Simulation summary

Within r²SCAN+rVV10, wurtzite Al$_{0.75}$Sc$_{0.25}$N with 4.17% Be on the cation sublattice and 4.17% O on the anion sublattice (stress-free, one quasi-random Al34Sc12Be2N46O2 cell, single domain) (remark: not checked against measurements) is found to have an e$_{33}$ of 2.31 C m⁻², an e$_{31}$ of -0.68 C m⁻², an e$_{15}$ of -0.25 C m⁻² and an effective piezoelectric stress coefficient e$_{31}$,f of a clamped film of -1.89 C m⁻².
Within transition-state theory on rev-vdW-DF2//r²SCAN+rVV10, the reaction C2H5S* + H* → EtSH at a full inhibitor layer of ethanethiol (bound by EtSH + OH* → C2H5S* + H2O; 3.3 per nm²) on OH-terminated amorphous HfO$_2$ (6.7 OH nm⁻²) (1.19 nm² cell) (remark: r2SCAN+rVV10 missed its lab check on layers' densities and losses; one patch of a glass that a learned potential made; the reference surface relaxed to a lower form) is found to have a base-10 logarithm of the per-site net rate in s⁻¹ at 150 °C, assuming no competing reactions of -5.5, a base-10 logarithm of the per-site net rate in s⁻¹ at 250 °C, assuming no competing reactions of -1.0, a base-10 logarithm of the per-site net rate in s⁻¹ at 350 °C, assuming no competing reactions of 1.9 and a base-10 logarithm of the per-site net rate in s⁻¹ at 450 °C, assuming no competing reactions of 4.1.
Within one-shot HSE06 on r²SCAN+rVV10 orbitals and geometries, a (001)-oriented freestanding β-Ga$_2$O$_3$ (C2/m) film 6 cation layers thick (indexed on a 12.2 × 3.0 × 5.8 Å cell, at +2% biaxial strain, bare) (remark: not checked against measurements) is found to have a γ$_{surf}$ (mean of both faces, relative to the equally strained crystal) of 1.18 J m⁻², an energy relative to the bulk β (C2/m) phase without strain of 257.4 meV per cation and an energy of the equally strained crystal that it was cut from relative to the bulk β (C2/m) phase without strain of 19.5 meV per cation.
The reaction Si-O + HBr → Si-Br + H-O of one molecule with one Si-O bond in organosilicate glass (SiCOH) with 25% of its bridges as Si-CH$_2$-Si (Si$_{32}$C$_{16}$O$_{48}$H$_{32}$ model) (mean over 3 typical bonds) was studied in PBE0-D3(BJ) on r²SCAN+rVV10 geometries (remark: barely checked against measurements; the glass is a bond-switching model; probably about 0.2 eV too low, to judge by coupled cluster on molecules; at some sites the attacked bond doesn't fully break), where its transition state energy E$_{TS}$ (referenced to the free gas and pristine glass) equals 1.48 eV and its E$_a$ (from the molecule's lowest state next to the bond) equals 1.44 eV.
Within HISS, the F$_{i}$-Au$_{Si}$ associate in diamond cubic silicon (net spin 1 μB at charge +1 and 2 μB at charge 0) (remark: it has rearranged away from the named sites; the spin is unsure; this method missed its lab check) is found to have a trap level E$_t$ − E$_v$ (+1/0) of 0.49 eV and a trap depth E$_c$ − E$_t$ (+1/0) of 0.93 eV.
Within r²SCAN+rVV10, the reaction aniline → NHPh* + H* (dissociative adsorption) on bare Ru(0001) (1.01 nm² cell) is found to have a net Bader charge of the reacting N atom at the saddle point of -1.12 e and a net Bader charge of the reacting H atom at the saddle point of 0.10 e.
the reaction Si(OH)$_3$-SiH$_3$ + F⁻ (Si-Si cleavage, aqueous, Si cluster model) (4 further explicit waters, etchant at 1 mol/L, associative path) was studied in ωB97M-V/SMD//B3LYP-D4 (remark: this method missed its lab check), where its electronic energy of the entrance-channel complex relative to the separated-reactant asymptote equals -58.7 kJ mol⁻¹, its ΔE$_{elec}$ of TS1 (Si-F formation) vs. separated reactants equals -34.0 kJ mol⁻¹, its electronic energy change from the separated reactants to the first intermediate (adduct) equals -48.4 kJ mol⁻¹, its TS2 electronic energy referenced to the free reactants (Si-Si bond-breaking step) equals -23.8 kJ mol⁻¹, its electronic energy ΔE of intermediate 2 (after bond scission, with a new group bound to the centre) referenced to the free reactants equals -50.7 kJ mol⁻¹ and its electronic energy of the third transition state (hydrogen transfer) with respect to the separated reactants equals -33.1 kJ mol⁻¹.
Within transition-state theory on RPBE//r²SCAN+rVV10, the reaction P (adatom) + Si (top layer) → P (top layer) + Si (adatom) (an adatom's exchange into the top layer) on bare Si$_{0.5}$Ge$_{0.5}$(001)-2×1 surface, epitaxially strained to silicon (−2.0%) (2.36 nm² cell) (remark: not checked against measurements; one random arrangement of the alloy) is found to have a log10 of the rate coefficient for crossing the barrier, in s⁻¹, at 400 °C of 6.0, a log10 of the rate coefficient for crossing the barrier, in s⁻¹, at 600 °C of 7.7, a log10 of the rate coefficient for crossing the barrier, in s⁻¹, at 800 °C of 8.7 and a log10 of the rate coefficient for crossing the barrier, in s⁻¹, at 1000 °C of 9.4.